| Compound | Space group | Case | Method | Remark | Result |
|---|---|---|---|---|---|
| single gas-phase pair of neutral Ga and Mo atoms | - | zero of energy at infinitely separated atoms, lowest electronic state obtained | scalar-relativistic LDA | not checked against measurements | interatomic potential energy U(r) at r = 2.2 Å -1.530 eV; interatomic potential energy U(r) at r = 2.4 Å -1.867 eV |
| Ni3S2 | R32 | r2SCAN structure | HSE06 | - | Sharvin conductance per unit area through the (0001) plane 0.429 ×10¹⁵ S/m²; Sharvin conductance per unit area through the (10-10) plane 0.470 ×10¹⁵ S/m²; Sharvin conductance per unit area through the (11-20) plane 0.468 ×10¹⁵ S/m²; Sharvin conductance per unit area through the (10-11) plane 0.479 ×10¹⁵ S/m² |
| (CH3)3CNH2/Co(0001) adsorption system | - | - | r2SCAN+rVV10//rev-vdW-DF2 | the same calculation in rev-vdW-DF2 missed its lab check on binding energies | adsorption Gibbs free energy ΔG_ads(T, p) at T = 200 °C and p = 10 Pa, harmonic approximation 0.03 eV; adsorption Gibbs free energy ΔG_ads(T, p) at T = 300 °C and p = 10 Pa, harmonic approximation 0.29 eV; adsorption Gibbs free energy ΔG_ads(T, p) at T = 400 °C and p = 10 Pa, harmonic approximation 0.55 eV |
| a-Al2O3 with a surface OH coverage of 7.2 per nm² | - | reaction O-H* + MoCl5 → O-MoCl4* + HCl at a full inhibitor layer of acetic acid (bound by AcOH + OH* → C2H3O2* + H2O; 5.4 per nm²), less one molecule per cell,, cell footprint 1.11 nm² | rev-vdW-DF2//r2SCAN+rVV10 | not checked against measurements; a surface atom is drawn up, over an unknown barrier; one patch of a glass that a learned potential made; the reference layer relaxed to a lower form; the slab has a lower form; the top may be a constrained point on the way into the layer | ΔE‡ relative to the separated reactants 1.41 eV; change in transition-state energy on inhibition, inhibited minus uninhibited, most favourable site on each surface 2.42 eV |
| diamond cubic Si | - | nearest-neighbor C_{i}–C_{Si} pair, lowest-energy configuration for each charge state | DD-r2SCAN | - | lowest principal value of the defect elastic dipole, q = -1, Fermi energy at the valence-band maximum (expansion positive) -11.6 eV; intermediate principal value of the elastic dipole tensor (positive = expansive) for charge state -1, Fermi level at the VBM -11.4 eV; most positive principal value of the elastic dipole tensor for charge state -1, Fermi level pinned at the VBM (positive for an expansive defect) 6.7 eV |
| wurtzite ZnO | P63mc, hexagonal | Na_{i} defect | r2SCAN | - | Bader charge of the Na atom in charge state +1 0.82 e |
| amorphous SiC:H with a hydrogen content of 42 at.% (simulation cell Si40C44H60) | - | reaction Si-Si + HCl → Si-Cl + H-Si of one molecule with one Si-Si bond, at one 2.39 Å bond picked as typical, with the attacked Si bonded to 2 C and 2 Si, and the leaving Si to 1 H, 2 C and 1 Si at angles of 98°, 116° and 116° to the bond | r2SCAN+rVV10 | not checked against measurements; the glass is a bond-switching model | ΔE(free molecule + empty glass → pre-reaction complex) 0.19 eV |
| non-crystalline InGaZnO4 | - | Ga atom (bonded to 4 O; 3.65 Å from the defect) at an O vacancy (charge +2; the missing O was bonded to 2 In and 1 Zn; nearest metals Zn at 2.0 Å, In at 2.1 Å, In at 2.3 Å, Zn at 2.7 Å and Zn at 3.1 Å) | HSE06 on r2SCAN geometries | such values missed their lab check; a learned potential made the glass | ⁷¹Ga QCC (C_Q) -17.6 MHz |
| CO* on Si-terminated PtSi(011) (setting with b < a < c) | - | - | r2SCAN+rVV10//rev-vdW-DF2 | the same calculation in rev-vdW-DF2 missed its lab check | adsorbate binding energy (negative = attractive) -0.78 eV; formation energy relative to CH4(g), H2O(g) and H2(g) 2.29 eV |
| Ru (0001), bare | - | reaction Hf(NMe2)4 → Hf(NMe2)3* + NMe2* (Hf(NMe2)4 = tetrakis(dimethylamido)hafnium) at a full inhibitor layer of butylphosphonic acid (bound by BuPO3H2 → PC4H10O3* + ½ H2; 5.7 per nm²), surface cell area 1.57 nm², p = 10 Pa | transition-state theory on r2SCAN+rVV10 | not checked against measurements; a structure isn't fully relaxed; a surface atom is drawn up, over an unknown barrier; from a constrained structure, not a true saddle; the final products' energy is unknown; the reference layer relaxed to a lower form; with estimated vibrations | base-10 logarithm of the per-site net rate in s⁻¹ at 150 °C, assuming no competing reactions -77.2; base-10 logarithm of the per-site net rate in s⁻¹ at 250 °C, assuming no competing reactions -63.7; base-10 logarithm of the per-site net rate in s⁻¹ at 350 °C, assuming no competing reactions -54.5 |
| gaseous WF5(NEtMe) | - | name: (ethylmethylamido)pentafluorotungsten | binary-encounter-Bethe (BEB) theory on Hartree-Fock orbitals with an ωB97M-V threshold | not checked against measurements; Hartree-Fock's electronic state may differ from DFT's | total electron-impact ionization cross section at 100 eV 16.6 Å²; total electron-impact ionization cross section at 200 eV 14.7 Å²; total electron-impact ionization cross section at 500 eV 9.45 Å²; total electron-impact ionization cross section at 1000 eV 5.94 Å² |
| c-In2O3 | - | Li_{i} defect, +1 charge state, 1 × 10²⁰ defects per cm³, excluding phonon scattering by free carriers | HSE06 (partly with r2SCAN force constants) + T-matrix and Boltzmann transport | the same calculation in r2SCAN missed its lab check on dopants that give free carriers; the defect's scattering is probably a little low | average phonon-defect relaxation rate 1/τ at 0.5 THz, force-constant change only 0.0097 ns⁻¹; average phonon-defect relaxation rate 1/τ at 1 THz, force-constant change only 0.17 ns⁻¹; average phonon-defect relaxation rate 1/τ at 1.5 THz, force-constant change only 0.97 ns⁻¹; average phonon-defect relaxation rate 1/τ at 2 THz, force-constant change only 3.7 ns⁻¹; average phonon-defect relaxation rate 1/τ at 3 THz, force-constant change only 46 ns⁻¹; average phonon-defect relaxation rate 1/τ at 4 THz, force-constant change only 57 ns⁻¹ |